Simulation summary

orthorhombic ZnICl (Cmmm, #65) was studied in r²SCAN+rVV10, where its cell volume per atom equals 31.3 Å³/atom.